Computed values

formula  case  method  displacement of Al from the lattice site [Å]
magnesium oxide (MgO)  Al-on-Mg substitution (Al_Mg), q = +1  r²SCAN  0.00